cubic perovskite RbPaO3 (2 1 0) surface | r2SCAN+rVV10 | surface formation energy: 1.31 J m⁻²